The reaction Ru(tmm)(CO)3 → Ru(tmm)(CO)2* + CO (Ru(tmm)(CO)3 = tricarbonyl(trimethylenemethane)ruthenium) at a full inhibitor layer of butanethiol (bound by BuSH → C4H9S* + H*; 0.8 per nm²) on adsorbate-free amorphous HfO2 (1.19 nm² slab cell, gas phase at 10 Pa) was studied in transition-state theory on optB88-vdW//r2SCAN+rVV10 (remark: not checked against measurements; from a constrained structure, not a true saddle; one patch of a glass that a learned potential made; with estimated vibrations), where its log10 of the site-normalized net reaction rate in s⁻¹ at 150 °C, with competing channels neglected equals -12.5, its log10 of the site-normalized net reaction rate in s⁻¹ at 250 °C, with competing channels neglected equals -9.3 and its log10 of the site-normalized net reaction rate in s⁻¹ at 350 °C, with competing channels neglected equals -7.9.
The reaction Hf(MeCp)2Me2 → C14H19Hf* + H* (by C-H scission; Hf(MeCp)2Me2 = dimethylbis(methylcyclopentadienyl)hafnium) at a full inhibitor layer of acetylacetone (enol) (bound by Hacac → C5H7O2* + ½ H2; 2.7 per nm²) on bare W(110) (1.48 nm² cell, gas at 10 Pa) was studied in transition-state theory on rev-vdW-DF2//r2SCAN+rVV10 (remark: not checked against measurements; a product has no bond to the surface, and might desorb; assumes that the H is carried off; with estimated vibrations), where its log10 of the site-normalized net reaction rate in s⁻¹ at 150 °C, with competing channels neglected equals -18.1, its log10 of the site-normalized net reaction rate in s⁻¹ at 250 °C, with competing channels neglected equals -15.3 and its log10 of the site-normalized net reaction rate in s⁻¹ at 350 °C, with competing channels neglected equals -13.3.
The reaction N-H* + HfCp(NMe2)3 → N-Hf(NMe2)3* + CpH (HfCp(NMe2)3 = (cyclopentadienyl)tris(dimethylamido)hafnium) on NH-terminated TiN(111) (a full NH monolayer on the sites of the next N layer) (0.93 nm² slab cell, gas phase at 10 Pa) was studied in transition-state theory on optB88-vdW//r2SCAN+rVV10 (remark: r2SCAN+rVV10 missed its lab check on sticking probabilities; crowded by its periodic images; with estimated vibrations), where its log10 of the forward rate constant from the adsorbed state (s⁻¹) at 250 °C equals -10.6.
Within optB88-vdW//r2SCAN+rVV10, the reaction Ru(EtCp)2 → C14H17Ru* + H* (by C-H scission; Ru(EtCp)2 = bis(ethylcyclopentadienyl)ruthenium) on clean Cu(100) (slab cell with a surface area of 1.01 nm²) (remark: not checked against measurements) is found to have a final-state energy with products adsorbed, relative to reactants at infinite separation of -0.71 eV.